Simulation summary

Formula  System  Functional  Remark  +3/+2 trap level above the valence band edge of 4H-SiC [eV]
Si on C's site near the interface of nitrided SiO2 on the polar faces of 4H-SiC  0.7 Å into the 4H-SiC from interface 1, the Si face, (0001), of 4H-SiC against nitrided SiO2, at a site bonded to 4 Si  TASK  one site in one model; one charge is only metastable; includes a wider rearrangement of the stack; its rebonding leaves an atom further out short of a bond; the same calculation in HSE06 missed its lab check  -1.78